{"formula": "InP (F-43m) with As on 3.12% of the P sites (6.1×10²⁰ cm⁻³)", "case": "periodic array of neutral dopants, at the undoped r2SCAN+rVV10 lattice, no spin-orbit coupling", "xc": "HSE06 on r2SCAN geometries", "remark": "not checked against measurements", "electron–dopant coupling strength (RMS matrix element × cell volume, Δk = 0.93 Å⁻¹, 0.90 eV from the CB edge) [eV Å³]": 13}